DFT results

Mn4TiV (space group P-3m1, no. 164), lattice fixed to that of TiNbMn4
functional: HSE
average DOS within approximately ±0.4 eV of the Fermi level: 0.881 states/eV per atom

GeMnSn (space group I4mm, no. 107), ↑↓↑↓ spin order
functional: GGA-PBEsol
remark: doubtful
average DOS within approximately ±0.4 eV of the Fermi level: 0.626 states/eV per atom
energy difference ΔE with respect to the FM-initialised solution: 8.206 meV per Mn atom